First-principles data

AgLi (P4/mmm) | r²SCAN | formation enthalpy -0.2 eV atom⁻¹
SrFe5O8 (P4/m) | PBE+U | formation enthalpy -1.7 eV atom⁻¹
orthorhombic TaNb₃P₄ (Cmmm) | RPBE (remark: doubtful: it includes the strain energy of another functional's geometry) | formation enthalpy -0.6 eV atom⁻¹
MnNiGeSn (F-43m) | GGA-PBE | formation enthalpy 0.3 eV atom⁻¹